| compound | space group | system | theory | result |
|---|---|---|---|---|
| CdGa2O4 | P-42m | - | DFT-LDA | wavenumber of the lowest-lying optical phonon at the Brillouin zone centre (negative if imaginary) 84.42 cm^-1 |
| AgRb2AsF6 | Fm-3m | at the lattice parameters of Rb2NaAsF6 | GGA-PBEsol | wavenumber of the lowest-lying optical phonon at the Brillouin zone centre (negative if imaginary) -70.26 cm^-1; ε_∞ (isotropic average) 3.267; zero-frequency electronic refractive index (directional average) 1.808; Δn (n_e − n_o) 0.000 |
| magnesium sulfide (MgS) | R3m | - | r2SCAN meta-GGA | wavenumber of the lowest-lying optical phonon at the Brillouin zone centre (negative if imaginary) 79.44 cm^-1 |
| CrB-type VB | Cmcm | +2.4% biaxial strain in the (100) plane, other dimensions held | GGA-PBEsol | wavenumber of the lowest-lying optical phonon at the Brillouin zone centre (negative if imaginary) 271.9 cm^-1 |
| PbCa4Te5 | I4/mmm | +1.8% [100]/[001] shear strain | HSE06 hybrid DFT | wavenumber of the lowest-lying optical phonon at the Brillouin zone centre (negative if imaginary) 28.83 cm^-1 |
| CuSrF4 | I4/mcm | - | SevenNet-l3i5 (machine-learned potential) | wavenumber of the lowest-lying optical phonon at the Brillouin zone centre (negative if imaginary) 81.55 cm^-1 |
| BaPb3Se4 | Cmmm | - | BEEF-vdW | wavenumber of the lowest-lying optical phonon at the Brillouin zone centre (negative if imaginary) -35.76 cm^-1 |
| Ga5InAs6 | P31m | +3% strain applied along the [11-20] axis | GFN1-xTB (tight binding) | wavenumber of the lowest-lying optical phonon at the Brillouin zone centre (negative if imaginary) 40.72 cm^-1 |
| Gd3RbTl2S6 | C2/m | - | SevenNet-l3i5 (machine-learned potential) | wavenumber of the lowest-lying optical phonon at the Brillouin zone centre (negative if imaginary) 22.97 cm^-1 |
| Ag3Pt | Pm-3m | under biaxial strain of +1% in the (111) plane | r2SCAN meta-GGA | wavenumber of the lowest-lying optical phonon at the Brillouin zone centre (negative if imaginary) 106.5 cm^-1 |
| TiAl3-type Pd3Ta | - | under biaxial strain of +3% in the (001) plane | r2SCAN meta-GGA | wavenumber of the lowest-lying optical phonon at the Brillouin zone centre (negative if imaginary) 107.9 cm^-1 |
| MgHf2Au3 | P4/mmm | at 2.5 GPa | GGA-PBEsol | wavenumber of the lowest-lying optical phonon at the Brillouin zone centre (negative if imaginary) 56.07 cm^-1 |
| Pt2ScMgSr | I-4m2 | at the lattice parameters of SrMgTiPt2 | GGA-PBEsol | wavenumber of the lowest-lying optical phonon at the Brillouin zone centre (negative if imaginary) 91.82 cm^-1 |
| GaNiMo2 | F-43m | - | HSE06 hybrid DFT | wavenumber of the lowest-lying optical phonon at the Brillouin zone centre (negative if imaginary) 152.7 cm^-1 |
| SnK2Br4 | C2/m | - | PET-MAD-S 1.6 (machine-learned potential) | wavenumber of the lowest-lying optical phonon at the Brillouin zone centre (negative if imaginary) 41.39 cm^-1 |
| Y4In3GaSe2 | Pm | +2.4% uniaxial strain along [010] | PET-OMat-S (machine-learned potential) | wavenumber of the lowest-lying optical phonon at the Brillouin zone centre (negative if imaginary) 58.76 cm^-1 |